Simulation summary

Al(CH3)Cl adsorbed on Al-terminated Al3Ta(110) by rev-vdW-DF2 (remark: this method missed its lab check) -> reaction energy to form it from solid aluminum and gaseous CH$_4$, HCl and H$_2$ -1.45 eV